First-principles data

compound	symmetry	system	method	V/N [Å^3/atom]
Ni3In2Sb2	Cm	-	DFT (PBE)	18.4
L10 MnGa	P4/mmm	no spin	DFT (PBEsol)	12.0